Cr<sub>2</sub>SeS<sub>3</sub> [P3m1, no. 156] by r2SCAN+rVV10 → ΔH<sub>f</sub> -0.66 eV per atom